[rev-vdW-DF2] NiCp adsorbed on Al/Ni-terminated NiAl(110) precovered with 3.2 I per nm², 0.94 nm² cell: shortest nickel-nickel bond from adsorbate to surface = 2.41 angstrom, closest Ni(ads)–Al(surf) contact = 2.48 angstrom, d(Ni–C) in the adsorbate = 2.11 angstrom, r(C–C) within the adsorbate = 1.43 angstrom
[rev-vdW-DF2] adsorbed Ni(CO) on Ni(111): shortest nickel-nickel bond from adsorbate to surface = 2.31 angstrom, closest C(ads)–Ni(surf) contact = 1.89 angstrom, d(Ni–C) in the adsorbate = 2.33 angstrom, d(Ni–O) in the adsorbate = 2.03 angstrom, d(C–O) in the adsorbate = 1.24 angstrom